| Crystal | Symmetry | Case | Functional | Remark | Result |
|---|---|---|---|---|---|
| Cu₂ScGaO₄ | Imm2 | - | SevenNet-0 (machine-learned potential) | - | Voigt–Reuss–Hill shear modulus 41.89 GPa; E_Hill 114.0 GPa; Poisson's ratio (Voigt–Reuss–Hill average) 0.361; longitudinal sound speed in the polycrystalline material 6.106 km s⁻¹; shear sound speed (polycrystalline) 2.848 km s⁻¹; Debye temperature (elastic) 413.7 K |
| InSnTe₂ | P4/mmm | - | DFT (r2SCAN) | - | a 4.466 Å; c 6.283 Å; ρ 6.478 g/cm^3; average distance from each atom to its closest neighbor 3.141 Å |
| HfWNb₂O₈ | Pmmm | - | MACE-MPA-0 (machine-learned potential) | doubtful: it relaxed to a cell whose proportions differ from the given one's by over 8% | volume 12.6 Å³ per atom |
| ordered Mg₀.₂₅Zn₀.₇₅O | P3m1 | -3% uniaxial strain along [0001], other dimensions held | DFT (PBEsol) | - | average distance from each atom to its closest neighbor 1.955 Å; shortest Mg–X distance (X in the first shell) 1.945 Å; maximum first-shell bond length around magnesium 1.964 Å |